formula & case & theory & remark & result \\
\hline
ZrCl4 adsorbed on Ge(110), with one H on each top Ge atom & coverage 0.74 per nm², intact & HSE06-D3//r2SCAN+rVV10 & not checked against measurements & E_ads (negative for stable adsorption) -0.58 eV \\
SiCl4 adsorbed on Si-terminated NbSi2(10-12) precovered with 16.3 F per nm² & 1.53 nm² cell & r2SCAN+rVV10//rev-vdW-DF2 & the same calculation in rev-vdW-DF2 missed its lab check on clean surfaces; the surface itself rearranges; the layer rearranges into a lower form than its reference; the layer has a lower arrangement that the search missed; may include a further rebuilding of the surface & adsorption energy (negative values indicate binding) -0.37 eV; change in adsorption energy relative to the clean surface (positive = weaker binding) 0.05 eV \\
H₂O₂* on O-precovered Ir(111), 9.7 O nm⁻² & supercell area of 1.03 nm² & r2SCAN+rVV10//rev-vdW-DF2 & the same calculation in rev-vdW-DF2 missed its lab check on clean surfaces; the layer rearranges into a higher form than its reference, and a lower one may exist; the search may have missed a lower arrangement of the layer & adsorption energy (negative values indicate binding) -0.60 eV; change in adsorption energy relative to the clean surface (positive = weaker binding) 0.24 eV \\
SiH2Cl2 adsorbed on Si-terminated tetragonal WSi2(112) precovered with 9.6 CO per nm² & 1.24 nm² cell & r2SCAN+rVV10//rev-vdW-DF2 & the same calculation in rev-vdW-DF2 missed its lab check on clean surfaces; the surface itself rearranges; the layer rearranges into a lower form than its reference; the layer has a lower arrangement that the search missed; the search may have missed a lower arrangement of the layer; may include a further rebuilding of the surface; the layer is metastable & adsorption energy (negative values indicate binding) -0.36 eV; change in adsorption energy relative to the clean surface (positive = weaker binding) 0.03 eV \\
C₆H₆* on Pt(111) & - & rev-vdW-DF2 & this method missed its lab check & adsorption energy (negative values indicate binding) -2.06 eV; ΔE_f [CH₄(g)/H₂(g) reference] 4.31 eV \\
pyridine adsorbed on a free monolayer of MoSe2 & coverage 0.66 per nm², intact & r2SCAN+rVV10 & not checked against measurements & E_ads (negative for stable adsorption) -0.47 eV \\
adsorbed SiH₃N(CH₃)₂ on the Ni/Si-terminated (111) surface of NiSi at a cyclopentadienyl precoverage of 1.9 nm⁻² & supercell area of 1.54 nm² & r2SCAN+rVV10//rev-vdW-DF2 & the same calculation in rev-vdW-DF2 missed its lab check on clean surfaces; an adsorbed state may be short-lived & adsorption energy (negative values indicate binding) -0.87 eV \\
H₂ on Ru(10-15) with 3.0 TMM nm⁻² preadsorbed & 1.35 nm² cell, tmm: trimethylenemethane & RPBE//rev-vdW-DF2 & the same calculation in rev-vdW-DF2 missed its lab check on clean surfaces; the search may have missed a lower arrangement of the layer & adsorption energy (negative values indicate binding) 0.00 eV \\
Hf/N-terminated HfN(100) with adsorbed CH₃Cl & - & rev-vdW-DF2 & this method missed its lab check & adsorption energy (negative values indicate binding) -0.57 eV; ΔE_form with CH₄, HCl and H₂ gases as the energy reference 0.27 eV \\
chlorotrimethylsilane on the bare TaC(100) surface & intact molecule, surface coverage 0.78 nm^-2 & rev-vdW-DF2 & the same calculation in r2SCAN+rVV10 missed its lab check; at best metastable, as a reacted form is lower in r2SCAN+rVV10 & E_ads (negative for stable adsorption) -0.66 eV \\
Hf(NEtMe)4 adsorbed on Si0.5Ge0.5(100), with OH on each dimer's Si and H on its Ge, on alternate sides of the row & intact molecule, surface coverage 0.41 nm^-2 & HSE06-D3//r2SCAN+rVV10 & not checked against measurements; one random arrangement of the alloy; at best metastable, as a reacted form is lower in r2SCAN+rVV10 & E_ads (negative for stable adsorption) -1.08 eV \\
MoCl5 adsorbed on Si-terminated tetragonal MoSi2(112) precovered with 3.2 N(CH3)2 per nm² & 1.24 nm² cell & optB88-vdW//rev-vdW-DF2 & the same calculation in rev-vdW-DF2 missed its lab check on clean surfaces & adsorption energy (negative values indicate binding) -2.56 eV \\
C2H4 adsorbed on bare Ni(111) & coverage 1.20 per nm², intact & RPBE & the same calculation in r2SCAN+rVV10 missed its lab check & E_ads (negative for stable adsorption) -0.31 eV \\
C₂H₆/Pd(111), clean surface & intact molecule, surface coverage 0.95 nm^-2 & vdW-DF2 & the same calculation in r2SCAN+rVV10 missed its lab check & E_ads (negative for stable adsorption) -0.26 eV \\
adsorbed HI on Rh(111) with preadsorbed CO at 9.9 per nm² & supercell area of 1.01 nm² & optB88-vdW//rev-vdW-DF2 & the same calculation in rev-vdW-DF2 missed its lab check on clean surfaces; the layer rearranges into a higher form than its reference, and a lower one may exist & adsorption energy (negative values indicate binding) -0.44 eV \\
Si(OEt)4 adsorbed on fluorinated bixbyite In2O3(111), with 3.4 bridging F per nm² & coverage 0.56 per nm², intact & r2SCAN+rVV10 & not checked against measurements; a bond of the surface opens & E_ads (negative for stable adsorption) -2.28 eV \\